Simulation summary

r2SCAN ΔSCF run on 4H-SiC [P63mc], Sc_{Si}-N_{C}, 4H polytype, charge 0, on the C site with 4 Si at 1.88 to 1.90 Å and the Si site with 4 C at 1.88 to 1.89 Å, atom: C with 3 Si at 1.83 Å and 1 Sc at 2.10 Å, 2.1 Å from the defect (remark: such values missed their lab check) finished: C 1s binding energy shift with respect to the corresponding site in the pristine bulk = -0.99 eV, C 1s BE shift referenced to the mean over C sites in the pristine host = -1.02 eV, initial-state term of ΔE_B(C 1s) (defective minus perfect crystal, same site) = -0.93 eV, final-state relaxation contribution to the C 1s BE shift from the perfect-lattice value at the same site = -0.06 eV
r2SCAN run on W at the Rh(111)/Ti(0001) coincidence interface, one solute atom per 1.00 nm², matched at 16:13 surface cells, rotated by 13.9°, Ti strained by 1.6% and 1.6% (remark: not checked against measurements; an idealized interface, with no sites tried inside the Ti; the conductor would break within itself first) finished: ΔE_seg (free surface) for a solute moving from a bulk Rh substitutional site onto the Rh fracture surface, negative if bound = -0.30 eV